Calculated properties

| Compound | Symmetry | Case | Method | Result |
|---|---|---|---|---|
| Zr2OsPtSb2 | P21/m | - | r²SCAN | net magnetic moment 0.0 μB/atom |
| SrCaS2 | R-3m | - | HSE | volume 25 Å³/atom |
| Ba₂MgO₃(010) surface | No. 15 | - | r²SCAN | ionization energy 2.9 eV |
| Li2BeSnTe4 | Pc | (230) surface | r2SCAN+rVV10 | surface energy 0.4 J/m2 |
| LaBiTe5 | Cmcm | - | r2SCAN+D4 | width of the hyperbolic range of photon energy 0.84 eV; chroma C* 3; lightness L* 82; redness a* 0.00; yellowness b* 3; least plasma energy over polarisations 0.13 eV |
| RhInP | No. 216 | - | r²SCAN | density 7.57 g/cm³; energy above competing phases 376 meV/atom; cohesive energy 3.98 eV/atom; states at Fermi level 0.45 per eV per atom |
| Zn₂InPSe₂ | No. 156 | temperature: 300 | HSE | lattice thermal conductivity along c at 300 K by the Boltzmann equation in HSE06 12.59 W/(m K) |
| KAl₂GeAs | No. 10 | - | r2SCAN+rVV10 | net magnetic moment 0.0 μB/atom |